Simulation summary

r²SCAN run on ordered CdGeAs0.5P1.5 (No. 5) finished: computed lowest direct bandgap = 0.95 eV